Simulation summary

## Sr0.5Pb0.5SnO3/KNbO3 heterojunction grown on Sr0.5Pb0.5HfO3(001)
a dielectric-dependent hybrid with spin–orbit coupling results
remark: this method failed a lab check: barrier for electrons
conduction band discontinuity ΔEc (positive if higher in the second layer): -0.639 eV